Calculated properties

## Sc2Mg2Zn in I4/mmm
r²SCAN results
nearest neighbours (Sc–Zn): 2.87 Å
nearest neighbours (Mg–Mg): 3.06 Å

## barium gold germanide (BaAu2Ge2) in I4/mmm
r²SCAN results
nearest neighbours (Au–Ge): 2.63 Å
nearest neighbours (Ba–Ge): 3.55 Å

## Li4CdZnSn2 in P-4m2
r²SCAN results
nearest neighbours (Li–Li): 2.81 Å
nearest neighbours (Li–Sn): 2.81 Å
nearest neighbours (Li–Zn): 2.81 Å
nearest neighbours (Cd–Sn): 2.92 Å

## barium uranium oxide (Ba6UO8) in Fm-3m
r²SCAN+U results
nearest neighbours (U–O): 2.18 Å
nearest neighbours (Ba–O): 2.74 Å

## rubidium strontium cadmium chloride (RbSrCdCl5) in C2/c
r²SCAN+rVV10 results
nearest neighbours (Cd–Cl): 2.47 Å
nearest neighbours (Sr–Cl): 2.77 Å
nearest neighbours (Rb–Cl): 3.17 Å

## sodium lithium actinium telluride (NaLiAc2Te4) in P2/m
r²SCAN+rVV10 results
nearest neighbours (Li–Te): 3.21 Å
nearest neighbours (Na–Te): 3.24 Å
nearest neighbours (Ac–Te): 3.31 Å

## Cu4OF5 in P2/c
r²SCAN+U results
nearest neighbours (Cu–O): 1.90 Å
nearest neighbours (Cu–F): 1.92 Å

## C25H32F6NO2PRu in P1
r²SCAN+rVV10 results
nearest neighbours (Ru–C): 2.17 Å

## HfV2Ni4As4 in Pm
r²SCAN results
nearest neighbours (Ni–As): 2.30 Å
nearest neighbours (V–As): 2.45 Å
nearest neighbours (Hf–As): 2.68 Å

## Ca4SiP4 in P42/nmc
r²SCAN results
nearest neighbours (Si–P): 2.26 Å
nearest neighbours (Ca–P): 2.92 Å

## GdYZn2As2O2 in P4mm
r²SCAN results
nearest neighbours (Y–O): 2.25 Å
nearest neighbours (Gd–O): 2.28 Å
nearest neighbours (Zn–As): 2.54 Å

## hafnium zirconium gold carbide (HfZrAuC) in R3m
r²SCAN results
nearest neighbours (Hf–C): 2.25 Å
nearest neighbours (Zr–C): 2.33 Å
nearest neighbours (Hf–Au): 2.94 Å

## cesium potassium protactinium bromide (CsKPaBr6) in P-31c
r²SCAN+rVV10 results
nearest neighbours (Pa–Br): 2.81 Å
nearest neighbours (K–Br): 3.27 Å
nearest neighbours (Cs–Br): 3.55 Å

## La2RhIrB2N2 in P-4m2
r²SCAN results
nearest neighbours (B–N): 1.48 Å
nearest neighbours (Ir–B): 2.22 Å
nearest neighbours (Rh–B): 2.22 Å
nearest neighbours (La–N): 2.50 Å

## Pd9CuAl2 in P4/mmm
r²SCAN results
nearest neighbours (Pd–Al): 2.71 Å
nearest neighbours (Pd–Pd): 2.72 Å
nearest neighbours (Pd–Cu): 2.73 Å

## cesium tetrathiomolybdate in Pnma
r²SCAN+rVV10 results
nearest neighbours (Mo–S): 2.18 Å
nearest neighbours (Cs–S): 3.44 Å

## Ti17O24N6 in C2
r²SCAN+U results
nearest neighbours (Ti–O): 1.75 Å
nearest neighbours (Ti–N): 1.90 Å

## thallium indium fluoride (Tl3InF4) in Pmn21
r²SCAN+rVV10 results
nearest neighbours (In–F): 2.19 Å
nearest neighbours (Tl–F): 2.48 Å

## rubidium thallium fluoride (RbTl2F3) in Pmc21
r²SCAN+rVV10 results
nearest neighbours (Tl–F): 2.38 Å
nearest neighbours (Rb–F): 2.78 Å

## Y-Ru-Al compound Y10RuAl3 in P63/mmc
r²SCAN results
nearest neighbours (Y–Ru): 2.77 Å
nearest neighbours (Y–Al): 3.05 Å

## CaMo2Ge2C in P4/mmm
r²SCAN results
nearest neighbours (Mo–C): 2.10 Å
nearest neighbours (Ge–Ge): 2.46 Å
nearest neighbours (Ca–C): 2.83 Å

## Zr-Zn-Al compound Zr2Zn3Al in Pmm2
r²SCAN results
nearest neighbours (Zn–Zn): 2.46 Å
nearest neighbours (Zn–Al): 2.49 Å
nearest neighbours (Zr–Zn): 2.93 Å

## silver mercury chloride (Ag4HgCl7) in P-1
r²SCAN+rVV10 results
nearest neighbours (Hg–Cl): 2.36 Å
nearest neighbours (Ag–Cl): 2.56 Å

## Co in Fm-3m
r²SCAN results
nearest neighbours (Co–Co): 2.48 Å

## CsSnBi in P63mc
r²SCAN+rVV10 results
nearest neighbours (Sn–Bi): 3.00 Å
nearest neighbours (Cs–Bi): 3.83 Å

## radium lead hafnium oxide (Ra2PbHfO6) in Fm-3m
r²SCAN results
nearest neighbours (Hf–O): 2.09 Å
nearest neighbours (Pb–O): 2.18 Å
nearest neighbours (Ra–O): 3.02 Å

## magnesium palladium phosphide (Mg2Pd21P6) in Fm-3m
r²SCAN results
nearest neighbours (Pd–P): 2.34 Å
nearest neighbours (Pd–Pd): 2.65 Å
nearest neighbours (Mg–Pd): 2.76 Å

## potassium thioarsenate in Pnma
r²SCAN+rVV10 results
nearest neighbours (As–S): 2.17 Å
nearest neighbours (K–S): 3.09 Å

## Ba6Pt2Br3Cl in C2/m
r²SCAN+rVV10 results
nearest neighbours (Ba–Pt): 2.98 Å
nearest neighbours (Ba–Cl): 3.26 Å
nearest neighbours (Ba–Br): 3.37 Å

## CaCr3O(PO4)3 in P21/m
r²SCAN+U results
nearest neighbours (P–O): 1.51 Å
nearest neighbours (Cr–O): 1.88 Å
nearest neighbours (Ca–O): 2.41 Å

## Mg-Hf-Rh compound Mg2Hf2Rh3 in R-3m
r²SCAN results
nearest neighbours (Hf–Rh): 2.64 Å
nearest neighbours (Mg–Rh): 2.72 Å

## PdCuAg in C2/m
r²SCAN results
nearest neighbours (Cu–Cu): 2.56 Å
nearest neighbours (Pd–Cu): 2.60 Å
nearest neighbours (Cu–Ag): 2.69 Å